| crystal | symmetry | functional | result |
|---|---|---|---|
| Nb5Si3B | P63/mcm, no. 193 | DFT (r2SCAN) | formation energy -0.75 eV per atom |
| hexagonal La2O2S | - | DD-r2SCANH with spin-orbit coupling | excess of the least direct gap over the band gap by DD-r2SCANH 0.32 eV |
| CsCuS | Cmcm, no. 63 | DD-r2SCANH with spin-orbit coupling | calculated band gap 3.33 eV |
| Li2SiS3 | Cmc21, no. 36 | r2SCAN, averaged at 300 K | mean hole mass 1.44 mₑ |
| Rb2K(TeO3)F | Cm, no. 8 | DFT (LDA) | net magnetic moment 0.00 μB per atom |
| Li3H2 | R-3m, no. 166 | rev-vdW-DF2 | density 0.74 g/cm³; states at Fermi level 0.083 per eV per atom |
| Li3Cu2In5O10 | R-3m, no. 166 | hybrid DFT (HSE06) | calculated least direct gap 2.88 eV |
| Sc2PI2 | P-3m1 | DFT (LDA) | density 5.00 g/cm³; states at Fermi level 0.31 per eV per atom |
| La2Ni2I | P-1, no. 2 | DFT (r2SCAN) | resistivity at 300 K 136.3 μΩ cm |
| TcSi | Pm-3m, no. 221 | DFT-PBE | formation energy -0.42 eV per atom |
| Ba2MnCd3Sb4 | P3m1, no. 156 | r2SCAN+rVV10 | calculated band gap 0.39 eV |
| Ag2ZnF4 | I4/mmm, no. 139 | DFT (r2SCAN) | volume 13.7 Å³ per atom |